At the DFT (r2SCAN) level, MnPt (#221) shows an enthalpy of formation of -0.6 eV/atom.